orthorhombic ordered ZnS0.6Se0.4 in #44
functional: MACE-MPA-0 (machine-learned potential)
average volume per atom: 19.0 Å3/atom

YSc5GaN7 in Cm, +0.8% biaxial strain in the (001) plane
functional: PET-OMAD-S+D3(BJ) (machine-learned potential)
average volume per atom: 11.2 Å3/atom

tetragonal Pb4SSe4Zn in #107
functional: rev-vdW-DF2
average volume per atom: 27.2 Å3/atom

trigonal CdClHgSb in #156
functional: MACE-MPA-0 (machine-learned potential)
average volume per atom: 35.3 Å3/atom